Calculated properties

intermediate in the aqueous cleavage of the B-O bond of [B(OH)F2-OSiH3]⁻ (a cluster model of borosilicate glass) by water (helped by H3PO4), 3 further explicit waters, etchant at 1 mol/L, dissociative path; at this point: with the bond broken and nothing in its place by ωB97M-V/SMD//B3LYP-D4 => Wiberg bond order (WBO) of the boron–oxygen bond to the leaving group 0.07, IAO charge on the central B atom 1.11 e, IAO partial charge of the leaving oxygen atom -0.88 e
second transition state (TS2) on the pathway in which HF2⁻ attacks B(OH)2-OB(OH)2 (a cluster representing B2O3) in water and breaks its B–O bond, 3 further explicit waters, etchant at 1 mol/L, associative path; at this point: B-O breaks and H transfer by ωB97M-V/SMD//B3LYP-D4 => Wiberg bond order (WBO) of the boron–oxygen bond to the leaving group 0.27, IAO charge on the central B atom 1.00 e, IAO partial charge of the leaving oxygen atom -0.71 e
first intermediate in the aqueous cleavage of the B-O bond of B(OH)2-OPO(OH)2 (a cluster model of borophosphosilicate glass) by water (helped by H3PO4), 3 further explicit waters, etchant at 1 mol/L, associative path; at this point: adduct by ωB97M-V/SMD//B3LYP-D4 => Wiberg bond order (WBO) of the boron–oxygen bond to the leaving group 0.75, IAO charge on the central B atom 0.91 e, IAO partial charge of the leaving oxygen atom -0.84 e
the second intermediate in the aqueous cleavage of the B-O bond of B(OH)2-OSi(OH)3 (a cluster model of borosilicate glass) by water (helped by H3PO4), 3 further explicit waters, etchant at 1 mol/L, associative path; at this point: adduct by ωB97M-V/SMD//B3LYP-D4 => Wiberg bond order (WBO) of the boron–oxygen bond to the leaving group 0.54, IAO charge on the central B atom 0.90 e, IAO partial charge of the leaving oxygen atom -0.78 e